DFT results

triclinic CuVF6 (space group P-1, triclinic)
functional: DFT (HSE06)
bandgap of the HSE06 calculation used as input to G0W0: 3.45 eV

orthorhombic Na2CuAs (space group Cmcm, orthorhombic), (100) face
functional: r²SCAN+rVV10
surface formation energy: 0.50 J m-2

TiSe (space group P-6m2)
functional: r²SCAN
formation enthalpy: -1.28 eV/atom
measured: TiSe (phase not stated): formation enthalpy -222 kJ/mol (298.15 K, provisional value, uncertainty 42 kJ/mol, phase homogeneity range uncertain, calorimetry)

monoclinic Mg2NbN3 (space group P2_1/c, monoclinic)
functional: r²SCAN
formation enthalpy: -1.23 eV/atom

tetragonal K4ZrTe4 (space group P4_2/nmc, tetragonal)
functional: diffusion Monte Carlo on cohesion (with LDA's fixed nodes, against r²SCAN+rVV10)
ΔE_coh (DMC − DFT): -0.06 eV/atom

cubic ScCrF6 (space group Fm-3m, cubic)
functional: HSE
calculated direct gap Eg^dir: 5.55 eV

tetragonal ordered Mg0.5Hg0.5Se (space group I-42d, tetragonal)
functional: HSE
calculated direct gap Eg^dir: 1.69 eV

triclinic Li2Fe2Si3O10 (space group P1, triclinic)
functional: the RPA on the spins' coupling (on r²SCAN+U's orbitals)
FM stabilisation energy in the random-phase approximation (RPA): -13 meV per magnetic atom

NaCN2H (space group Pbcm)
functional: r²SCAN+rVV10
formation enthalpy: -0.37 eV/atom

pseudowollastonite-type strontium metasilicate
functional: HSE
calculated direct gap Eg^dir: 6.48 eV

tetragonal Fe2Al3 (space group I4/mmm, tetragonal)
functional: r²SCAN
theoretical density: 5.15 g/cm3
energy above the convex hull of competing phases: 56 meV/atom
E_coh per atom: 4.22 eV/atom
density of states at the Fermi level: 0.54 per eV per atom

orthorhombic Co8GeSi2 (space group Immm, orthorhombic), j: 0.3, double counting: fixed, bands: pbesol, kelvin: 600
functional: PBEsol+DMFT at 600 K with J = 0.3 eV and a fixed double counting, paramagnetic
calculated paramagnetic-phase band gap from dynamical mean-field theory: 0.0 eV
DMFT quasiparticle mass enhancement m*/mb: 1.74
coefficient of the T-linear electronic heat capacity per formula unit in DMFT: 132.4 mJ/(mol K²)
largest PM-state long-lived site magnetic moment along one axis calculated with DMFT: 0.68 Bohr magnetons
largest equal-time local moment along one axis in DMFT: 1.42 Bohr magnetons